Crystal	Space group	System	Theory	Remark	Mixing energy [meV/atom]	Interaction parameter [eV per shared site]	Density [g/cm³]	Volume above Vegard's law [%]
Al3.778Bi0.222C3	R-3m	random alloy	r2SCAN	The cell didn't keep the structure that is given, since its atoms moved up to 1.0 Å from their sites, so its values are those of a distorted form	79.2	2.640	3.64	0.6